hydroxylated anatase TiO2(001) at a terminal OH coverage of 4.7 nm⁻², C atom (bonded to H and 2 C; one of 5 alike) of intact adsorbed aniline, surface coverage 0.78 nm⁻²
functional: HSE06 ΔSCF on r2SCAN+rVV10 geometries
remark: the real surface's full reconstruction is left out
BE(C 1s) relative to E_vac of the surface prior to adsorption (single-line experimental calibration): 290.00 eV